First-principles data

| Compound | Space group | Functional | Result |
|---|---|---|---|
| Li$_2$AcNpF$_8$ (lithium actinium neptunium fluoride) | I$\bar{4}$, no. 82 | r2SCAN | calculated band gap 2.1 eV |
| ZrCo$_5$Zn$_7$ intermetallic | Imm2, no. 44 | r²SCAN with spin–orbit coupling | spin magnetisation 0.53 T |
| Na$_6$CoBr$_8$ (sodium cobalt bromide) | R$\bar{3}$m, no. 166 | r²SCAN+U+rVV10 | distance to the next valence band of its spin 0.05 eV |
| TiTa$_3$Mo$_2$ intermetallic | P4/mmm, no. 123 | r2SCAN | bulk modulus 199 GPa |
| MoSi2-type Zr$_2$Pd | - | r2SCAN | mean Bader charge (Pd) -1.55 e |
| Ba$_5$Ga$_2$ intermetallic | Ibam, no. 72 | r2SCAN | nearest neighbours (Ba–Ga) 3.34 Å |
| Nd$_3$MnGaS$_7$ (neodymium manganese gallium sulfide) | P6$_3$, no. 173 | r2SCAN | bulk over shear modulus 1.92; longitudinal sound speed 4.62 km/s; transverse sound speed 2.56 km/s; mean sound speed 2.86 km/s; Debye temperature 302 K; minimum lattice thermal conductivity 0.69 W/(m K) |
| RbO2H2F | P-421m | r2SCAN | nearest neighbours (O–H) 1.00 Å; nearest neighbours (H–F) 1.51 Å; nearest neighbours (Rb–F) 2.73 Å; nearest neighbours (Rb–O) 2.95 Å |
| La$_2$AuIn$_7$ intermetallic | P4mm, no. 99 | r2SCAN | permittivity at 633 nm (ε1) -5.3; permittivity at 633 nm (ε2) 27 |
| C12H14CdCl2N2 | P21/c | r²SCAN+rVV10 | calculated least direct gap 4.02 eV |
| Be$_2$(BO$_3$)I | R$\bar{3}$c, no. 167 | r2SCAN | hole mass (in the ab plane) 1.4 m_e; hole mass (along c) 6.0 m_e |
| Sr$_2$Ag$_3$Sn intermetallic | Cm, no. 8 | r2SCAN | elastic constant (C46) 2.6 GPa |
| CaRh$_5$Sb$_2$ (calcium rhodium antimonide) | Immm, no. 71 | r2SCAN | mean Bader basin volume (Ca) 13.9 Å³; mean Bader basin volume (Rh) 18.8 Å³; mean Bader basin volume (Sb) 19.1 Å³ |
| Sc$_6$WSb$_2$ (scandium tungsten antimonide) | P$\bar{6}$2m, no. 189 | r2SCAN | width of hyperbolic range 0.00 eV; mean interband ε2 from 800 to 2500 nm 27 |
| ScNiC$_2$ (scandium nickel carbide) | P4/nmm, no. 129 | r2SCAN | interband ε2 (0.5 eV) 17; interband ε2 (0.75 eV) 12; interband ε2 (1 eV) 13; interband ε2 (1.25 eV) 16; interband ε2 (1.5 eV) 20; interband ε2 (2 eV) 18 |
| BaNi$_{10}$P$_6$ (barium nickel phosphide) | Cmce, no. 64 | r2SCAN | electrons per atom (filled shells, Ba 5p) 6.0; band centre from the Fermi level (filled shells, Ba 5p) -13.19 eV; electrons per atom (filled shells, Ni 3d) 8.9; band centre from the Fermi level (filled shells, Ni 3d) -2.49 eV; electrons per atom (filled shells, P 3p) 3.9; band centre from the Fermi level (filled shells, P 3p) -5.02 eV |